## antipolar orthorhombic (Pbca) HfO2 with Lu on 6.25% of the cation sites and compensating vacancies on 1.56% of the O sites, clamped to the polar phase's (111) plane at 0% biaxial strain, in its own lowest orientation, one quasi-random Hf30Lu2O63 cell
DFT (LDA) results
remark: not checked against measurements
relative energy with respect to the ferroelectric Pca2_1 film: -14.3 meV per formula unit

## P21/c ZrO2, epitaxially strained to the (011) plane of the polar phase at +1% biaxial strain, in its own lowest-energy orientation
DFT-PBEsol results
remark: not checked against measurements
relative energy with respect to the ferroelectric Pca2_1 film: 58.3 meV per formula unit

## antipolar Pbca phase of Hf0.5Zr0.5O2 with Sr substituted on 3.12% of the cation sites and 1.56% of the O sites vacant for charge compensation, in-plane lattice fixed to the polar phase's (001) plane at -3% biaxial strain, most stable orientation of this phase, one Zr16Hf15SrO63 special quasirandom structure
r2SCAN+rVV10 results
remark: not checked against measurements
relative energy with respect to the ferroelectric Pca2_1 film: -88.7 meV per formula unit